Simulation summary

Task: estimate the HSE12 result for the (010) surface of La2AgCu (Pmn21) (7.5 Å film).
Answer: theoretical band gap 0.00 eV

Task: estimate the HSE06 result for the (001) Fe2Pd6Au surface (Fmmm) (11.7 Å thick layer).
Answer: theoretical band gap 0.00 eV

Q: What does HSE06 give for a (11-20) thin film of MgScIr2Ga2 (~9 Å thick, outermost Ga replaced by Ge)?
A: The theoretical band gap is 0.00 eV.

Q: What does HSE12s+SOC give for the (001) surface of SrGeN2 (P21/c) (7.9 Å film)?
A: The theoretical band gap is 2.39 eV.

Task: estimate the HSE06 result for the (11-20) surface of SrLaIr2Ga2 (P-3m1) (8.6 Å film).
Answer: theoretical band gap 0.00 eV

Task: estimate the r2SCAN+SOC result for the (001) Ca4Ir surface (I41/amd) (8.1 Å thick layer).
Answer: theoretical band gap 0.00 eV

Task: estimate the r²SCAN result for a (101) thin film of Ag2In (parent-cubic {610} orientation, thickness of about 8 Å, with replacement of the outermost indium by bismuth).
Answer: theoretical band gap 0.00 eV

Task: estimate the r2SCAN+SOC result for the (11-20) PdPt2Sb2 surface (R-3m) (8.0 Å thick layer).
Answer: theoretical band gap 0.00 eV

Task: estimate the evGW0@PBEsol result for a two-dimensional crystal of WMoSe2Te2 (Cm) (1L).
Answer: theoretical band gap 1.99 eV

Task: estimate the GGA-PBEsol result for the (001) surface of Cu8Sn (I4/mmm) (7.4 Å film).
Answer: theoretical band gap 0.00 eV

Task: estimate the HISS result for the (100) GdPd2Si surface (Pnma) (11.0 Å thick layer).
Answer: theoretical band gap 0.00 eV

Q: What does HISS give for the (111) surface of Mg2Sc6N (Fm-3m) (10.4 Å film)?
A: The theoretical band gap is 0.00 eV.

Task: estimate the GGA-PBEsol result for LiSb3O4Cl2 (Amm2).
Answer: theoretical band gap 1.97 eV

Task: estimate the HISS result for the (100) MgLaPd2Al surface (P4/nmm) (12.8 Å thick layer).
Answer: theoretical band gap 0.00 eV

Task: estimate the optB88-vdW result for La2Al2Se (R-3m).
Answer: theoretical band gap 0.00 eV

Q: What does HSE12 give for BaAgInP2 (C2/m)?
A: The theoretical band gap is 0.85 eV.

Q: What does HSE06 give for YScTa2O8 (C2)?
A: The theoretical band gap is 5.44 eV.

Task: estimate the HSE06 result for LiCu2AgO4 (Pmm2) (remark: doubtful: a missing or small moment may come from starting with too little spin, or none).
Answer: theoretical band gap 0.00 eV

Q: What does GGA-PBEsol give for the (100) MgCu2Zn4 surface (I4/mmm) (9.5 Å thick layer)?
A: The theoretical band gap is 0.00 eV.

Q: What does GGA-PBEsol give for the (10-10) Sr2Au3Ga6 surface (P-62m) (13.6 Å thick layer)?
A: The theoretical band gap is 0.00 eV.

Task: estimate the HSE06 result for ZnGa2SnN4 (Pmm2).
Answer: theoretical band gap 1.09 eV

Task: estimate the HISS result for the (10-11) surface of BaMg2P2O8 (P-3) (8.0 Å film).
Answer: theoretical band gap 6.80 eV

Q: What does r²SCAN give for a (100) film of SrAl2Te4 (about 12 Å thick (on the ordered crystal's own axes), with Se for the outermost Te)?
A: The theoretical band gap is 2.48 eV.

Q: What does HSE06 give for a (010) thin film of CaInBr3 (~14 Å thick, outermost In replaced by Ag)?
A: The theoretical band gap is 3.73 eV.

Task: estimate the HSE06 result for the (010) yttrium monocarbide surface (C2/m) (3.5 Å thick layer).
Answer: theoretical band gap 0.00 eV

Q: What does r²SCAN give for the (11-20) CaZnSbH surface (R3m) (4.3 Å thick layer)?
A: The theoretical band gap is 1.94 eV.

Task: estimate the HSE06 result for LaCe2Sn3Bi6 (C2/m).
Answer: theoretical band gap 0.00 eV

Task: estimate the optB86b-vdW result for the (0001) Co2Sn3 surface (P63/mmc) (18.9 Å thick layer).
Answer: theoretical band gap 0.00 eV

Task: estimate the HSE06 result for the (010) RhAsTe surface (P21/c) (6.2 Å thick layer).
Answer: theoretical band gap 0.54 eV

Q: What does r²SCAN give for the (10-10) surface of WCoGe (P-62m) (20.7 Å film)?
A: The theoretical band gap is 0.00 eV.

Q: What does r²SCAN give for Ca2LaAu2 (P4/mbm)?
A: The theoretical band gap is 0.00 eV.

Task: estimate the r²SCAN result for Ga4N3P (R3m).
Answer: theoretical band gap 0.00 eV